Q: What does WC give for Tl3Lu (space group Pm-3m, #221) (on the lattice of LuIn3) (remark: doubtful)?
A: The density of electronic states g(E) within roughly 0.2 eV on either side of the Fermi level is 0.381 states/eV per atom and the average v_F is 8.336 10⁵ m/s.

Q: What does DFT-r2SCAN give for TiHfCN (space group P4/mmm, #123) (on the lattice of HfZrCN)?
A: The density of electronic states g(E) within roughly 0.2 eV on either side of the Fermi level is 0.320 states/eV per atom, the average v_F is 6.347 10⁵ m/s, the polarization-averaged intraband plasma energy is 5.445 eV, the bare in-plane plasma frequency ω_p,ab is 5.361 eV, the c-axis Drude plasma frequency is 5.610 eV and the product of resistivity and electron mean free path, averaged over directions is 11.22 10⁻¹⁶ Ω m².